Na2Cd2F4BrCl [I4mm] by PBEsol+D3(BJ) => computed minimum direct band gap 2.734 eV
Si4GeSn3 [#160], (0001) biaxial strain, ε = +2% by r2SCAN meta-GGA => out-of-plane strain normal to (0001) -0.916 %
MgIr2Ga [#123], (100) biaxial strain, ε = +1.5% by PET-OMAD-S (machine-learned potential) (remark: without LO-TO splitting) => top zone-centre optical mode 357 cm^-1
MgCu2SiS3Se [Cm] by HISS+SOC => atomic volume 19.5 Å3/atom
YCuTe2O8 [#2] by MACE-MPA-0 (machine-learned potential) (remark: doubtful: it relaxed to a cell whose proportions differ from the given one's by over 8%) => atomic volume 13.5 Å3/atom
TiMo5RuAg [#25] by r2SCAN meta-GGA => D(E) averaged from about 0.2 eV below to about 0.2 eV above E_F 0.876 states/eV per atom
NiCuTe [F-43m], at 5 GPa by DFT (PBEsol) => computed bandgap 0.00 eV
Sc4AgZn [#123] by DFT (PBEsol) => wavenumber of the lowest-lying optical phonon at the Brillouin zone centre (negative if imaginary) 77.84 cm^-1, phonon resistivity ρ_ph perpendicular to c at T = 300 K 92.65 μΩ-cm, phonon-limited resistivity along the c axis at 300 K 142.0 μΩ-cm, electron-phonon coupling strength λ 0.650, electron mean free path λ (300 K) 1.608 nm